calcium tin selenide CaSn2Se3 [C2/m, #12], (010) facet, 12.7 Å slab by HISS (remark: doubtful: it includes the strain energy of another functional's geometry) → specific surface energy 0.36 J/m^2
intermetallic ScZr7 [Immm, #71], neutral interstitial O atom (O(i)), calculated in a cell of 24 atoms by HSE06 hybrid DFT → DOS within ~0.4 eV of EF 0.574 states/eV per atom
zirconium niobium telluride ZrNbTe4 [P-3m1, #164] by r²SCAN+D3(BJ) → lattice constant a 3.820 Å, unit-cell edge length c 13.57 Å
intermetallic Co4IrAl5 [C2/m, #12] by GGA-PBEsol → atomic volume 11.8 Å3/atom
strontium molybdenum oxide Sr3MoO6 [R-3, #148], neutral native Sr interstitial (Sr(i)), calculated in a cell of 40 atoms by HSE06 hybrid DFT → theoretical widest band gap in the vicinity of the Fermi level 2.217 eV, theoretical E_gap (HOMO-LUMO) 1.619 eV, net μ_spin per cell 2 μ_B, maximum site-projected spin moment 0.562 μ_B
Hf3Ni2Zn9 [Immm], (001) surface, 10.9 Å film by GGA-PBEsol → DOS within ~0.2 eV of EF 0.613 states/eV per atom
Ru2B3 [P63/mmc], Na substituting for Ru, 1 in 16 by GGA-PBEsol → substitution energy 5.20 eV
CrIr3 [P63/mmc] by SevenNet-0 (machine-learned potential) → formation energy -0.27 eV per atom
tantalum vanadium carbide Ta2VC2 [R-3m, #166], (11-20) facet, 7.7 Å slab by HISS+SOC (remark: doubtful: it includes the strain energy of another functional's geometry) → specific surface energy 3.74 J/m^2
(001)-oriented bismuth(III) fluoride surface [Cmcm, #63], 10.9 Å slab by GGA-PBEsol → theoretical minimum vertical band gap 4.870 eV
magnesium vanadium oxide Mg4VO5 [I4/m, #87], (001) facet, 6.4 Å slab by N12-SX (remark: not the ground state) → theoretical bandgap energy 1.34 eV
intermetallic Rh4Ni [I4/mmm, #139], neutral interstitial C atom (C(i)), calculated in a cell of 25 atoms by GGA-PBEsol → DOS within ~0.4 eV of EF 1.371 states/eV per atom
alpha-cristobalite GeO2 [P41212], Cu substituting for Ge, 1 in 8 by PBEsol+U → net μ_spin per cell 3 μ_B, maximum site-projected spin moment 0.986 μ_B
Zr6Cu2PN [C2/m] by PET-OMAD-S (machine-learned potential) → G_Hill 51.83 GPa, Hill-averaged Young's modulus 136.4 GPa, highest zone-center phonon frequency of the computed cell 510.5 cm-1, E_mix (ref. Zr3CuN and Zr3CuP, both Cmcm) 20.17 meV atom⁻¹, VRH Poisson's ratio 0.316, isotropic aggregate VP 5.323 km s⁻¹
PbSn3Zn2Rh8Fe2 [I4/mmm, #139] by r2SCAN meta-GGA → magnetic moment 0.53 μB/atom
(010)-oriented intermetallic Ba2AgCu surface [P21/m, #11], 9.3 Å slab by r2SCAN meta-GGA → specific surface energy 0.49 J/m^2
SrPS4 [P-1, #2] by GGA-PBEsol → atomic volume 24.3 Å3/atom
YNiCuZn [R3m], neutral Zn vacancy, 32-atom cell by r2SCAN meta-GGA → DOS within ~0.4 eV of EF 0.536 states/eV per atom
RbVOBr4 [C2], neutral H interstitial, 28-atom cell by r²SCAN+D3(BJ) → net μ_spin per cell 1 μ_B
calcium bismuth oxide Ca2Bi2O7 [Imma, #74], substitutional As on the Bi site (AsBi) (site 1 of 2), 1 of 8 replaced by r²SCAN+D3(BJ) → theoretical widest band gap in the vicinity of the Fermi level 0.820 eV, theoretical E_gap (HOMO-LUMO) 0.820 eV
intermetallic Ti2Ga5 [P4/mbm, #127], neutral antisite Ga on the Ti sublattice (GaTi), calculated in a cell of 42 atoms by r²SCAN+SOC → DOS within ~0.4 eV of EF 0.476 states/eV per atom
Al3AgP2Te2 [P-4m2, #115] by HISS → hole effective mass mh* harmonically averaged over directions 0.598 m_0
B1 hafnium(III) nitride by optPBE-vdW → DOS within ~0.4 eV of EF 0.294 states/eV per atom
intermetallic LaCoIr [Imma, #74], substitutional Pt on the Co site (PtCo), dopant: Pt, 8.33% by r2SCAN meta-GGA → lattice constant a 5.214 Å, unit-cell edge length b 5.472 Å, unit-cell edge length c 7.403 Å, average nearest-neighbor distance at the 6-coordinate dopant site 2.719 Å, per-atom volume change ΔV/V0 1.001 %
(001)-oriented rock salt cerium monoantimonide surface, 9.4 Å slab by PBEsol+SOC → theoretical bandgap energy 0.00 eV [experimental value: bulk CeSb (Fm-3m): band gap = 0 eV (a metal, no gap)]
iron tetranitride [P-1, #2] by MVS → magnetic moment 0.00 μB/atom
Zn3Mg2Se2Te3 [R3m, #160] by MACE-MPA-0+D3(BJ) (machine-learned potential) → elastic stiffness constant C44 14.93 GPa, VRH Poisson's ratio 0.340, isotropic aggregate VP 3.932 km s⁻¹, transverse elastic wave velocity in the polycrystal 1.936 km s⁻¹, Debye temperature from elastic constants 213.7 K
(010)-oriented distrontium silicate surface [Fddd, #70], 7.6 Å slab by MACE-MPA-0 (machine-learned potential) → specific surface energy 1.19 J/m^2
ScNb2Al [P4/mmm] by rVV10 → DOS within ~0.4 eV of EF 0.888 states/eV per atom
Hf2RuRh [Fm-3m], Ag substituting for Rh, 1 in 8 by GGA-PBEsol → substitution energy 1.90 eV
ZnHg2STe2 [P3m1, #156] by Stillinger-Weber (force field) → G_Hill 17.61 GPa, Hill-averaged Young's modulus 47.42 GPa, elastic stiffness constant C11 72.41 GPa, elastic stiffness constant C12 38.38 GPa, elastic stiffness constant C13 39.04 GPa, elastic stiffness constant C33 87.10 GPa
(100)-oriented intermetallic PdCuIn4 surface [I422, #97], 13.2 Å slab by r2SCAN meta-GGA → DOS within ~0.2 eV of EF 0.420 states/eV per atom